First-principles data

We ran RPBE on ordered Mg₀.₇₅Zn₀.₂₅O (Cmmm, #65) and found that its G_VRH is 105.5 GPa and its Young's modulus (Voigt–Reuss–Hill average) is 255.2 GPa.